monoclinic Bi2Se3 (#11) by r²SCAN+rVV10 -> shear elastic modulus 16 GPa, Young's modulus E 41 GPa [experiment: Bi2Se3 (R-3m): Young's modulus = 70 GPa (film, on c-plane sapphire, approximate, Berkovich nanoindentation)]
rhombohedral Pd4Pb (#166) by r²SCAN -> shear elastic modulus 37 GPa, Young's modulus E 104 GPa
tetragonal Lu2GaSi2 (#127) by r²SCAN -> shear elastic modulus 56 GPa, Young's modulus E 139 GPa
orthorhombic YCoGe2 (#63) by r²SCAN -> shear elastic modulus 45 GPa, Young's modulus E 120 GPa